Formula	Space group	Functional	Result
Ca2CuRuO6 (calcium copper ruthenium oxide)	No. 5	r²SCAN+U	magnetisation 0.10 T; spin polarisation at Fermi level 100 %
Ca5AgCl12 (calcium silver chloride)	No. 12	r²SCAN+rVV10	magnetisation 0.024 T
Ce5Mg41 intermetallic	No. 87	DFT (r2SCAN)	magnetisation 0.062 T; spin polarisation at Fermi level 15 %
Ni14RhGe (nickel rhodium germanide)	No. 38	DFT (r2SCAN)	magnetisation 0.66 T; spin polarisation at Fermi level -68 %
Ta2Co3P (tantalum cobalt phosphide)	No. 194	DFT (r2SCAN)	magnetisation 0.12 T; spin polarisation at Fermi level 14 %
Co4Ni5 intermetallic	No. 87	DFT (r2SCAN)	magnetisation 1.34 T; spin polarisation at Fermi level -69 %
Ni3Rh4Ge (nickel rhodium germanide)	No. 139	DFT (r2SCAN)	magnetisation 0.62 T; spin polarisation at Fermi level -71 %
FeAm3O6 (iron americium oxide)	No. 36	r²SCAN+U	magnetisation 1.05 T